DFT results

MnZnF4 [Pnc2] was studied in PET-OMat-S (machine-learned potential) (remark: not the ground state), where its compression modulus equals 82 GPa. Within SevenNet-l3i5 (machine-learned potential), Cd7HgS7Se [R3m] is found to have a compression modulus of 52 GPa. Within DFT (PBEsol), Zr3Se [Cmcm] (in the unit cell of Ti3Se) is found to have a compression modulus of 269 GPa. Within PET-MAD-S 1.6 (machine-learned potential), Rb2Se5 [C2/m] is found to have a compression modulus of 17 GPa. MgLi2SiTe4 [I-42m] was studied in PET-OMat-S+D3(BJ) (machine-learned potential), where its compression modulus equals 33 GPa. Within MACE-MPA-0 (machine-learned potential), Ir5Ag [P4/mmm] is found to have a compression modulus of 270 GPa. Within DFT (r2SCAN), TiCrPd4 [C2/m] (remark: not the ground state; doubtful) is found to have a compression modulus of 167 GPa. MnCo3Ga4 [P4/mmm] was studied in DFT (PBEsol), where its compression modulus equals 178 GPa. Within PET-OMat-S (machine-learned potential), TiNbSb [P4/nmm] is found to have a compression modulus of 132 GPa. Pt4Cd3Al [I4/mmm] was studied in hybrid DFT (HSE06), where its compression modulus equals 163 GPa. Pt2NiAg3 [C2/m] (in the unit cell of Pt2NiCu3) was studied in DFT (r2SCAN), where its compression modulus equals 418 GPa. Ta5Ni [C2/m] was studied in PET-OMat-S (machine-learned potential), where its compression modulus equals 197 GPa.